Computed values

Q: What does r2SCAN meta-GGA give for the recoil ejection of H2S from the surface of monolayer of MoS₂ to which 8.6 H per nm² have been added (entire H₂S fragment knocked perpendicularly away from the surface, initially held by 1 S–Mo bond with its S atom 0.66 Å lower than the highest atom, lateral cell area 1.40 nm², 0 K)?
A: The S–Mo bond length to the surface before the recoil is 2.76 Å, the group-internal mean S–H bond length, pre-kick is 1.38 Å, the pre-recoil total Bader charge of the fragment is 0.09 e, the net Bader charge of the kicked sulfur atom prior to recoil is -0.10 e and the mean Bader charge on the bonded Mo neighbors before the kick is 1.04 e.